Calculated properties

the study of a defect in HSE06 (with r2SCAN's lattice and size correction) gives interstitial Ni in β-CdP2 [P43212] a HSE06 donor charge transition level below the conduction band minimum of 1.44 eV and a distance of the deepest charge transition level from the closer band edge, calculated with HSE06 of 0.70 eV.
the study of a defect in HSE06 (in r2SCAN's lattice) predicts that Mo on Zr's site in Zr5Ti7O24 [Pc] has a HSE06 donor charge transition level below the conduction band minimum of 1.56 eV, a HSE06 defect acceptor level above the VBM of 3.79 eV and a distance of the deepest charge transition level from the closer band edge, calculated with HSE06 of 1.95 eV.
HSE06 predicts that LiYb2Cl5 [C2/c] has a computed lowest direct bandgap of 3.89 eV and a computed band gap with SOC of 3.25 eV.
r2SCAN+rVV10 gives Cu2CdSnTeSe3 [Cm] a crystal elongation from the Wulff construction of 1.03, a flatness of the minimum-surface-energy crystal shape of 1.307, an area fraction of the dominant facet family in the Wulff shape of 22 %, a Wulff-shape surface energy Σγ_hkl A_hkl/ΣA_hkl of 0.51 J/m², an energy of formation of a 5 nm nanocrystal of -0.273 eV atom⁻¹ and a Wadell sphericity of the Wulff polyhedron of 0.94.
r2SCAN+rVV10 gives the (110) CaLa2SnN surface [P4/mmm] a γ_surf of 1.04 J/m².
r²SCAN gives LiWSbO6 [Pna2_1] a magnetic moment per atom of 0.00 Bohr magnetons per atom.
HSE06 gives TlBiS2 [P21/c] a computed VBM–CBM gap of 1.72 eV. As measured, TlBiS2 (R-3m) has a band gap of 0.4 eV.
HSE06 predicts that BaCaGdBiO6 [P-1] has a computed VBM–CBM gap of 3.48 eV.